With PBEsol ΔSCF on r2SCAN+rVV10 geometries, we obtain for an O atom (bonded to Mo, and to Ga of the surface) of intact adsorbed MoO2Cl2 on beta-Ga2O3 (010) (clean surface) (coverage 0.73 × 10¹⁴ cm⁻²) (remark: not checked against measurements; the surface is metastable, as it has a lower form; at best metastable, as a reacted form is lower; less sure, as electrons probably drifted into a level that the hole pulls down) an O 1s core-electron binding energy shift (ΔCEBE) relative to O bound to Mo in an isolated MoO2Cl2 molecule of -1.49 eV. With HSE06 ΔSCF, we obtain for an O atom (bonded to 3 Hf at 2.00 to 2.12 Å; 2.6 Å from the defect's centre; 3.8 Å into the amorphous HfO2 from the interface) at an O vacancy (charge 0; 3.2 Å into the amorphous HfO2 from the interface) in a stack of HfO2/Si(001) (remark: atoms' shifts narrowly missed their lab check; one small model of the interface) an EB − ⟨EB⟩ for O 1s (average taken inside the amorphous HfO2 without the defect) of 0.33 eV. With HSE06 ΔSCF, we obtain for an O atom (bonded to 2 Al at 1.80 to 1.97 Å, 1 Ga at 1.89 Å and 1 Zn at 2.19 Å; 4.6 Å from the defect's centre; 0.4 Å into the amorphous Al2O3 from the interface) at an O vacancy (charge +2; 1.4 Å into the amorphous InGaZn4O7 from the interface) in a stack of a-Al2O3/a-InGaZn4O7 stack (remark: atoms' shifts narrowly missed their lab check; one small model of the interface) an EB − ⟨EB⟩ for O 1s (average taken inside the amorphous Al2O3 without the defect) of 1.51 eV. With r2SCAN ΔSCF, we obtain for a vacant O site (Va_O) in cubic ceria (charge +2, atom: O with 4 Ce at 2.30 to 2.50 Å, 2.5 Å from the defect) (remark: such values missed their lab check) an O 1s binding energy shift with respect to the pristine bulk of 0.28 eV, an O 1s initial-state CLS vs. defect-free bulk of 0.28 eV and a screening contribution to the O 1s binding-energy shift with respect to the pristine crystal of 0.00 eV. Calculations on an O atom (neighbours Ga at 1.86 Å (which has 4 O), Zn at 2.00 Å (4 O), In at 2.19 Å (5 O), In at 2.57 Å (4 O); 2.23 Å from the defect) at an O vacancy (charge 0; the missing O was bonded to 2 In and 1 Ga; nearest metals In at 1.5 Å, In at 2.0 Å, Ga at 2.1 Å, Ga at 3.2 Å and Zn at 3.4 Å) in amorphous In-Ga-Zn-O (In:Ga:Zn = 2:1:2) with HSE06 ΔSCF on r2SCAN geometries (remark: not checked against measurements; a learned potential made the glass) yield an EB(O 1s) − ⟨EB(O 1s, defect-free film)⟩ of -0.07 eV. With HSE06 ΔSCF on r2SCAN geometries, we obtain for an O atom (of a hydroxyl; neighbours In at 2.11 Å (which has 6 O), In at 2.14 Å (6 O), In at 2.35 Å (6 O); H at 0.975 Å; 0.97 Å from the defect) at interstitial H (charge -1; as a hydroxyl; nearest metals In at 2.4 Å, In at 2.5 Å, In at 2.5 Å, In at 2.6 Å and Ga at 3.0 Å) in amorphous InGaO_x (In/Ga = 2/1) (remark: a learned potential made the glass; metals trap two of the electrons, and in HSE06 such forms are almost never as stable as charge +1; includes a lasting rearrangement of the glass; without the cell's charged background, about 0.2 eV higher per unit of positive charge) an EB(O 1s) − ⟨EB(O 1s, defect-free film)⟩ of 1.34 eV. With r2SCAN ΔSCF, we obtain for an O atom (neighbours Ga at 1.96 Å (which has 5 O), In at 2.19 Å (6 O), In at 2.19 Å (5 O), In at 2.32 Å (7 O); 3.99 Å from the defect) at an O vacancy with one H 2.6 Å away (charge -1; as H on metal; the missing O was bonded to 3 In and 1 Zn; the metals nearest to the vacant site are Ga at 1.7 Å, In at 1.7 Å, In at 2.5 Å, In at 2.9 Å and Zn at 3.2 Å) in amorphous In-Ga-Zn-O (In:Ga:Zn = 4:1:1) (remark: not checked against measurements; a learned potential made the glass; metals trap two of the electrons, and in HSE06 such forms are almost never as stable as charge +1; without the cell's charged background, about 0.2 eV higher per unit of positive charge) an EB(O 1s) − ⟨EB(O 1s, defect-free film)⟩ of -0.44 eV. Calculations on an O atom (bonded to 2 Hf at 2.12 to 2.26 Å and 2 Zr at 2.17 to 2.23 Å; 3.6 Å from the defect's centre; 4.1 Å into the orthorhombic Hf0.5Zr0.5O2 from the electrode's outer plane that the polarization points towards) at interstitial H (1.4 Å outside the electrode's outer plane that the polarization points towards) in a stack of metal–insulator–metal stack of o-Hf0.5Zr0.5O2 with W(001) as both electrodes with r2SCAN ΔSCF (remark: atoms' shifts narrowly missed their lab check; one small model of the interface; the shift's zero is unsure by a few tenths of an eV) yield an O 1s binding-energy shift relative to the defect-free orthorhombic Hf0.5Zr0.5O2 mean line, 3–5.5 Å from the metal interface of 0.20 eV. Calculations on an O atom (bonded to 1 H at 0.96 Å and 2 Hf at 2.10 to 2.16 Å; bonded to the added H; 1.1 Å into the amorphous HfO2 from the interface) at Cl on S's site with added H (charge 0; spin moment 2 μB; 0.5 Å into the monolayer MoS2 from the interface) in a stack of amorphous HfO2/monolayer MoS2 stack with r2SCAN ΔSCF on HSE06+D3(BJ) geometries (remark: atoms' shifts narrowly missed their lab check; one small model of the interface; the mean of any spin-split line) yield an EB − ⟨EB⟩ for O 1s (average taken inside the amorphous HfO2 without the defect) of 1.65 eV. Calculations on an O atom (bonded to 2 Si at 1.61 to 1.75 Å with an angle of 127°; 2.6 Å from the defect's centre; 0.8 Å into the amorphous SiO2 from the interface at the Si face (0001) of 4H-SiC) at a C vacancy (charge -2; 1.3 Å into the 4H-SiC from the interface at the Si face (0001) of 4H-SiC) in a stack of 4H-SiC with SiO2 films on its polar faces with r2SCAN ΔSCF on HSE06 geometries (remark: atoms' shifts narrowly missed their lab check; one small model of the interface) yield an O 1s binding energy shift with respect to the same atom without the defect of -2.10 eV. Calculations on an O atom (neighbours Ga at 1.79 Å (which has 4 O), Ga at 1.89 Å (3 O), Ga at 2.00 Å (5 O); 2.77 Å from the defect) at an O vacancy with one H 3.0 Å away (charge +1; as H on metal; the missing O was bonded to 2 In and 2 Ga; the metals nearest to the vacant site are In at 2.2 Å, Ga at 2.4 Å, Ga at 2.4 Å, In at 2.8 Å and Ga at 3.4 Å) in amorphous InGaO_x (In/Ga = 1/1) with LAK ΔSCF on r2SCAN geometries (remark: not checked against measurements; a learned potential made the glass; without the cell's charged background, about 0.2 eV higher per unit of positive charge) yield an EB(O 1s) − ⟨EB(O 1s, defect-free film)⟩ of 0.50 eV. With PBEsol ΔSCF on HSE06 geometries, we obtain for an O atom (bonded to 1 Zn at 1.95 Å and 2 In at 2.05 to 2.19 Å; 2.8 Å from the defect's centre; 6.5 Å into the amorphous In3GaZn2O8 from the other interface) at Al on In's site with added H (charge +1; 6.9 Å into the amorphous In3GaZn2O8 from the interface) in a stack of a-Al2O3/a-In3GaZn2O8 stack (remark: atoms' shifts narrowly missed their lab check; one small model of the interface) an O 1s binding energy shift with respect to the same atom without the defect of 0.56 eV, an initial-state O 1s binding energy shift relative to the same atom in the defect-free structure of 0.54 eV and an O 1s chemical shift due to final-state effects, relative to the same atom in the defect-free system of 0.02 eV. With r2SCAN ΔSCF on HSE06 geometries, we obtain for an O atom (bonded to 2 Si at 1.62 to 1.64 Å with an angle of 167°; 5.4 Å from the defect's centre; 0.5 Å into the amorphous Si4O5N2 from the interface) at an N vacancy (charge 0; spin moment 1 μB; 1.6 Å into the amorphous Si4O5N2 from the interface) in a stack of Si4O5N2/Si(001) (remark: atoms' shifts narrowly missed their lab check; one small model of the interface; the mean of any spin-split line; the carrier is trapped on other atoms nearby) an EB − ⟨EB⟩ for O 1s (average taken inside the amorphous Si4O5N2 without the defect) of -0.94 eV. With HSE06 ΔSCF on r2SCAN geometries, we obtain for an O atom (neighbours Ga at 1.79 Å (which has 4 O), In at 2.08 Å (5 O), In at 2.11 Å (6 O)) in amorphous In-Ga-Zn-O (In:Ga:Zn = 2:3:1) (no defects, quench #8) (remark: not checked against measurements; a learned potential made the glass) an EB(O 1s) − ⟨EB(O 1s, defect-free film)⟩ of -0.02 eV. Calculations on an O atom (neighbours Ga at 1.87 Å (which has 4 O), Zn at 1.97 Å (4 O), Zn at 2.05 Å (4 O), Zn at 2.07 Å (4 O)) in amorphous GaZnO_x (Ga/Zn = 1/1) (no defects, quench #7) with HSE06 ΔSCF on r2SCAN geometries (remark: not checked against measurements; a learned potential made the glass) yield an EB(O 1s) − ⟨EB(O 1s, defect-free film)⟩ of 0.27 eV. With HSE06 ΔSCF, we obtain for an O atom (bonded to 2 Al at 1.82 to 1.88 Å and 1 Ge at 1.86 Å; 2.0 Å from the defect's centre; 1.7 Å into the amorphous Al2O3 from the interface) at a Ge dangling bond (backed by three Ge) with added F (charge 0; 0.1 Å into the amorphous Al2O3 from the interface) in a stack of Al2O3 on Ge(001) (remark: atoms' shifts narrowly missed their lab check; one small model of the interface; includes a wider rearrangement of the stack) an O 1s binding energy shift with respect to the same atom without the defect of 1.92 eV. With LAK ΔSCF on r2SCAN geometries, we obtain for an O atom (bonded to 1 Ti at 1.87 Å and 2 Zr at 2.12 to 2.22 Å; 2.8 Å from the defect's centre; 1.9 Å into the amorphous ZrO2 from the electrode's outer plane) at F on O's site (1.9 Å into the amorphous ZrO2 from the electrode's outer plane) in a stack of amorphous ZrO2 sandwiched between TiN(001) electrodes with 5.2 additional O atoms/nm² (remark: atoms' shifts narrowly missed their lab check; one small model of the interface; the shift's zero is unsure by a few tenths of an eV) a ΔEB(O 1s) relative to the mean EB 3 to 5.5 Å from the metal in amorphous ZrO2 without the defect of 0.06 eV. With PBEsol ΔSCF on r2SCAN geometries, we obtain for an O atom (bonded to 3 Al at 1.73 to 1.82 Å; 2.6 Å from the defect's centre; 3.7 Å into the amorphous Al2O3 from the electrode's outer plane) at N on O's site (2.1 Å into the amorphous Al2O3 from the electrode's outer plane) in a stack of TiN(001)/a-Al2O3/TiN(001) MIM structure (remark: atoms' shifts narrowly missed their lab check; one small model of the interface; the stack has a lower, rebuilt form; the shift's zero is unsure by a few tenths of an eV) a ΔEB(O 1s) relative to the mean EB 3 to 5.5 Å from the metal in amorphous Al2O3 without the defect of -0.34 eV, an O 1s binding-energy shift excluding final-state screening, referenced to the average 3 to 5.5 Å from the metal in amorphous Al2O3 without the defect of -0.28 eV and a core-hole screening contribution to the O 1s binding energy shift, referenced to the average over sites 3–5.5 Å from the metal in defect-free a-Al2O3 of -0.06 eV. With PBEsol ΔSCF on r2SCAN geometries, we obtain for the Si–O complex (Si_B–O_N) in h-boron nitride (space group P63/mmc) (at the measured lattice, charge -2, atom: O with 2 B at 1.35 to 1.52 Å, part of the defect) (remark: such values missed their lab check) an O 1s core-level shift with respect to O_N in the +1 charge state of -6.83 eV. Calculations on an O atom (bonded to 3 Zn at 1.97 to 2.08 Å and 1 Hf at 2.12 Å; 2.9 Å from the defect's centre; 0.7 Å into the amorphous InGaZn4O7 from the interface) at an O vacancy (charge +2; 2.7 Å into the amorphous InGaZn4O7 from the interface) in a stack of a-HfO2/a-InGaZn4O7 stack with r2SCAN ΔSCF on HSE06 geometries (remark: atoms' shifts narrowly missed their lab check; one small model of the interface; includes a wider rearrangement of the stack) yield an O 1s binding energy shift with respect to the same atom without the defect of 0.58 eV. Calculations on an O atom (of a hydroxyl; neighbours Zn at 2.04 Å (which has 4 O), Zn at 2.12 Å (5 O), Zn at 2.34 Å (4 O); H at 0.995 Å; 1.0 Å from the defect) at interstitial H (charge -1; as a hydroxyl; nearest metals Zn at 2.3 Å, Zn at 2.4 Å, Zn at 2.5 Å, Ga at 2.5 Å and Zn at 2.7 Å) in amorphous GaZnO_x (Ga/Zn = 1/5) with LAK ΔSCF on r2SCAN geometries (remark: a learned potential made the glass; metals trap two of the electrons, and in HSE06 such forms are almost never as stable as charge +1; includes a lasting rearrangement of the glass; without the cell's charged background, about 0.2 eV higher per unit of positive charge) yield an EB(O 1s) − ⟨EB(O 1s, defect-free film)⟩ of 0.68 eV. Calculations on an O atom (neighbours Ga at 1.80 Å (which has 4 O), Ga at 1.86 Å (4 O), Zn at 2.05 Å (5 O); 3.01 Å from the defect) at an O vacancy (charge 0; the missing O was bonded to 1 In and 2 Ga; nearest metals Ga at 1.8 Å, In at 1.8 Å, Ga at 2.8 Å, Ga at 3.3 Å and Zn at 3.3 Å) in amorphous In-Ga-Zn oxide (In:Ga:Zn = 1:3:2) with HSE06 ΔSCF on r2SCAN geometries (remark: not checked against measurements; a learned potential made the glass) yield an EB(O 1s) − ⟨EB(O 1s, defect-free film)⟩ of -0.86 eV. Calculations on an O atom (of a hydroxyl; neighbours Zn at 2.20 Å (which has 5 O), In at 2.25 Å (6 O), In at 2.32 Å (5 O), In at 2.46 Å (6 O); H at 0.975 Å; 0.98 Å from the defect) at interstitial H (charge +1; as a hydroxyl; nearest metals Zn at 2.6 Å, In at 2.6 Å, In at 2.7 Å, In at 2.7 Å and In at 2.8 Å) in amorphous In-Ga-Zn-O (In:Ga:Zn = 5:1:3) with r2SCAN ΔSCF (remark: a learned potential made the glass; without the cell's charged background, about 0.2 eV higher per unit of positive charge) yield an EB(O 1s) − ⟨EB(O 1s, defect-free film)⟩ of 1.56 eV. Calculations on the vacancy–Mg complex (Va_Cu–Mg_Cu) in cuprous oxide (space group Pn-3m) (charge 0, atom: O with 3 Cu at 1.86 Å and 1 Mg at 2.00 Å, 1.6 Å from the defect) with HSE06 ΔSCF on r2SCAN geometries (remark: such values missed their lab check) yield an O 1s binding energy shift with respect to the pristine bulk of -0.39 eV. Calculations on an O atom (in C4H13HfO4; bonded to C and Hf; one of 3 alike) of reacted Hf(OMe)4 (turned into C4H13HfO4 (with H from the slab, on O)) on amorphous SiO2 with 2.1 OSiMe3 and 2.1 OH per nm² (coverage 0.69 per nm²) with PBEsol ΔSCF on r2SCAN+rVV10 geometries (remark: not checked against measurements; one small patch, and a learned potential made the glass; the surface is metastable, as it has a lower form; other products may be lower) yield an O 1s BE shift (ref. O bound to C and Hf in Hf(OMe)4 vapor) of -1.20 eV. With PBEsol ΔSCF on r2SCAN geometries, we obtain for Hf on Y's site next to interstitial H in cubic Y2O3 (space group Ia-3) (charge 0, on the Y site with 6 O at 2.28 Å, atom: O with 1 Hf at 2.14 Å and 3 Y at 2.28 to 2.37 Å, 2.1 Å from the defect) (remark: such values missed their lab check) an O 1s binding energy shift with respect to the pristine bulk of 0.33 eV. Calculations on an O atom (bonded to 1 Al at 1.80 Å and 2 In at 2.08 to 2.14 Å; 2.9 Å from the defect's centre; 0.1 Å into the amorphous Al2O3 from the interface) at an O vacancy with added Cl (charge +1; 2.5 Å into the bixbyite In2O3 from the interface) in a stack of amorphous Al2O3 on cubic bixbyite In2O3(001) with HSE06 ΔSCF (remark: atoms' shifts narrowly missed their lab check; one small model of the interface; includes a wider rearrangement of the stack; includes this model's interface dipole) yield a core-level O 1s binding-energy shift (relative to the mean line inside the bixbyite In2O3 without the defect) of 0.11 eV. With HSE06 ΔSCF on r2SCAN geometries, we obtain for the Li–Ba complex (Li_i–Ba_Hf) in monoclinic hafnium oxide (space group P21/c) (charge -1, atom: O with 1 Li at 1.89 Å, 2 Hf at 1.95 to 2.06 Å and 1 Ba at 2.40 Å, 1.9 Å from the defect) (remark: such values missed their lab check) an O 1s XPS chemical shift vs. the equivalent site in the defect-free crystal of -0.48 eV and an O 1s core-level shift with respect to the site-averaged pristine bulk value of -0.74 eV. With LAK ΔSCF on r2SCAN geometries, we obtain for an O atom (bonded to 2 Hf at 2.06 to 2.11 Å and 1 Zr at 2.07 Å; 2.4 Å from the defect's centre; 3.6 Å into the orthorhombic Hf0.5Zr0.5O2 from the electrode's outer plane that the polarization points away from) at F on O's site (1.4 Å outside the electrode's outer plane that the polarization points away from) in a stack of TiN(111)/Hf0.5Zr0.5O2/TiN(111) heterostructure with an orthorhombic Hf0.5Zr0.5O2 layer (remark: atoms' shifts narrowly missed their lab check; one small model of the interface; atoms move off their sites; the stack's own moments are left out; the shift's zero is unsure by a few tenths of an eV) an O 1s binding-energy shift relative to the defect-free orthorhombic Hf0.5Zr0.5O2 mean line, 3–5.5 Å from the metal interface of -0.36 eV. With r2SCAN ΔSCF, we obtain for the O atom (of those within 4 Å) whose 1s level changes most at an O vacancy holding two H (charge 0) in amorphous InZnO_x (In/Zn = 1/5) (remark: not checked against measurements; a learned potential made the glass) a ΔEB(O 1s) relative to the O average in the defect-free film (mean of 6 sites) of -0.39 eV, a shift in O 1s core-electron binding energy (ΔCEBE) from the O average of the film without defects, minimum of 6 sites of -0.82 eV, an O 1s chemical shift with respect to the average O 1s binding energy in the defect-free film, highest of 6 sites of 0.13 eV and an intersite spread in the chemical shift of the O 1s photoelectron binding energy (1σ, 6 sites) of 0.33 eV. Calculations on the H–La complex (H_i–La_Zr) in monoclinic zirconia (charge 0, atom: O with 2 Zr at 1.99 to 2.10 Å and 1 La at 2.25 Å, 2.3 Å from the defect) with r2SCAN ΔSCF (remark: such values missed their lab check) yield an O 1s XPS chemical shift vs. the equivalent site in the defect-free crystal of -0.34 eV, an O 1s core-level shift with respect to the site-averaged pristine bulk value of -0.57 eV, an O 1s BE shift due to initial-state effects, relative to the same lattice site in the pristine bulk of -0.38 eV and a final-state term of the O 1s CLS (referenced to the equivalent site in the defect-free bulk) of 0.04 eV. Calculations on the vacancy–N complex (Va_O–N_O) in alpha-tin monoxide (charge -1, atom: O with 4 Sn at 2.17 to 2.32 Å and 1 N at 2.78 Å, 2.8 Å from the defect) with r2SCAN ΔSCF (remark: such values missed their lab check) yield an O 1s binding energy shift with respect to the pristine bulk of -0.32 eV, an O 1s initial-state CLS vs. defect-free bulk of -0.29 eV and a screening contribution to the O 1s binding-energy shift with respect to the pristine crystal of -0.03 eV.